{"formula": "α-cristobalite SiO2(101) with 2.4 OSiMe3 and 2.4 OH per nm²", "case": "one impact of a neutral 25 eV Ar atom, incident along the normal, on a line that passes 1.79 Å from H 0.4 Å above the top and 1.19 Å from H 0.1 Å below the top, slab at 0 K, at the moment of the greatest force on the projectile", "xc": "RPBE on r2SCAN geometries", "remark": "not checked against measurements; one trajectory, not a mean", "potential energy V (zero for the slab at rest with the projectile far away) [eV]": 14.63}
{"formula": "monoclinic HfO2", "case": "oxygen-site selenium, neutral defect at a three-coordinate O site, Se displaced from the site on relaxation, isotropic average", "xc": "r2SCAN + T-matrix and Boltzmann transport", "remark": "this method missed its lab check; the host's anharmonic force constants fit less well than usual", "defect density threshold for 10% suppression of κ_ph at room temperature [per cm³]": 3.8e+19, "defect density threshold for 50% suppression of κ_ph at room temperature [per cm³]": 6.1e+20}